Compound, Space group, Case, lab value, Method, Remark, Result
NaBaP, P6_3/mmc, type: half-Heusler, -, the RPA on a second structure type (on r2SCAN's orbitals), -, relative energy ΔE of the half-Heusler structure (RPA) -5 meV per atom; magnitude of the RPA total-energy difference relative to the half-Heusler phase 5 meV per atom
B17C5, P1, -, -, r2SCAN, -, theoretical bandgap energy 3.33 eV
Li6Mg6GaAlP8, F-43m, -, -, r2SCANh, -, theoretical band gap with SOC 2.54 eV; density ρ 2.16 g/cm³; decomposition energy ΔEd (compound minus competing phases) 18 meV per atom
TmFe2Te4, P-3m1, "double counting: fixed, bands: pbesol, kelvin: 600", -, PBEsol+DMFT at 600 K with a fixed double counting, 4f levels left out; 4f moments left out, "smaller of the magnetic-ion shares of the valence and conduction band edge states in DMFT, taken as 0 when no gap exists or a wide band sets it 0.00 %; DMFT lasting moment m averaged over the Fe sites 2.90 μ_B"
CaFe2S4, P-3m1, -, -, r2SCAN+rVV10, -, cell volume per atom 21.8 Å³ per atom
W3N5, Cmcm, -, -, r2SCAN, -, cell volume per atom 12.1 Å³ per atom
Rb7Cu6O13, Cmcm, -, -, r2SCAN+U, -, theoretical bandgap energy 1.17 eV
AgSn2Bi3, Imm2, -, -, r2SCAN+rVV10, -, density ρ 7.32 g/cm³; decomposition energy ΔEd (compound minus competing phases) 177 meV per atom; cohesive energy of the solid 2.78 eV per atom; D(EF) 0.18 per eV per atom
Y2MnRh4B4, Fmmm, -, -, r2SCAN, -, density ρ 7.85 g/cm³; decomposition energy ΔEd (compound minus competing phases) 54 meV per atom; cohesive energy of the solid 5.97 eV per atom; D(EF) 0.33 per eV per atom
WS4, P2_1, -, -, r2SCAN+rVV10, -, E_form -0.52 eV per atom
Ho4Ga2AlSi2, P6_3/mmc, -, -, r2SCAN, 4f levels left out, theoretical bandgap energy 0.00 eV
MgTiCl4, P2/c, -, -, r2SCAN+rVV10, -, cell volume per atom 22.2 Å³ per atom
Bi2SnSb2Se4, P-3m1, -, -, optB86b-vdW, -, E_form -0.31 eV per atom
RhPd2, P4/nmm, -, -, r2SCAN, -, cell volume per atom 14.5 Å³ per atom
Cu2Se3, P2/m, -, -, "PET-MAD, harmonic, on a structure that the potential relaxed and DFT didn't", -, "frequency of the softest zone-centre optic mode with a machine-learning interatomic potential (negative when imaginary) 21 1/cm; MLIP highest zone-center phonon frequency without the non-analytical correction 271 1/cm; lowest vibrational wavenumber among modes that double the unit cell (machine-learned force field, negative when imaginary) 13 1/cm; imaginary soft-mode frequency from an ML potential (most negative value, 0 if none) 0 1/cm; upper limit of the phonon spectrum predicted by an ML potential 271 1/cm; MLIP-predicted mean phonon wavenumber 142 1/cm"
MnTi3N3, P4/nmm, -, -, r2SCAN, -, E_form -1.63 eV per atom
Li8MnCr(PO4)2P2, P-4, (201) facet, -, r2SCAN, perhaps lowered by a distortion, E_surf 1.00 J/m2
Fe3SeS2, P-62m, "double counting: fixed, bands: pbesol, kelvin: 600", -, PBEsol+DMFT at 600 K with a fixed double counting, -, "smaller of the magnetic-ion shares of the valence and conduction band edge states in DMFT, taken as 0 when no gap exists or a wide band sets it 0.00 %; DMFT lasting moment m averaged over the Fe sites 2.48 μ_B"
ZrWS5, Pmn21, -, -, r2SCAN+rVV10, -, density ρ 5.14 g/cm³; decomposition energy ΔEd (compound minus competing phases) 58 meV per atom; cohesive energy of the solid 5.41 eV per atom
FeSc2TaS6, P6_3/mcm, -, -, r2SCAN+rVV10, -, cell volume per atom 20.5 Å³ per atom
Zr2CrSi2, P4/mbm, -, -, r2SCAN, -, magnetic moment per atom 0.00 Bohr magnetons per atom
Nb3P4, C2/m, -, -, r2SCAN+rVV10, -, magnetic moment per atom 0.00 Bohr magnetons per atom
Be2B6O11, P-1, -, -, r2SCAN, -, density ρ 3.18 g/cm³; decomposition energy ΔEd (compound minus competing phases) 32 meV per atom; cohesive energy of the solid 6.63 eV per atom
Pt2IrO6, P-3m1, -, -, r2SCAN, -, cell volume per atom 12.1 Å³ per atom
Hf2Ga2N, P3, -, -, r2SCAN, -, magnetic moment per atom 0.00 Bohr magnetons per atom
MnNi3, P6_3/mmc, -, -, r2SCAN, -, elastic shear modulus 80 GPa; Young's modulus 208 GPa
CuBi, P6_3/m, -, "CuBi (phase not stated): band gap 0 eV (a metal, no gap)", optB86b-vdW, -, theoretical bandgap energy 0.00 eV
YAgTa2Te6, P-1, -, -, r2SCAN+rVV10, -, E_form -0.64 eV per atom
Sr3V2MoGe3, Pmma, -, -, r2SCAN, -, cell volume per atom 23.6 Å³ per atom
Zr2WMn2Fe, Cmcm, -, -, r2SCAN, -, density ρ 9.03 g/cm³; decomposition energy ΔEd (compound minus competing phases) 88 meV per atom; cohesive energy of the solid 5.16 eV per atom; D(EF) 0.93 per eV per atom
K2Fe2Si2O7(O2), P-1, -, -, r2SCAN, -, cell volume per atom 15.5 Å³ per atom
AlSbO3S, Cmcm, -, -, r2SCAN+rVV10, -, density ρ 4.07 g/cm³; decomposition energy ΔEd (compound minus competing phases) 245 meV per atom; cohesive energy of the solid 4.83 eV per atom; D(EF) 0.15 per eV per atom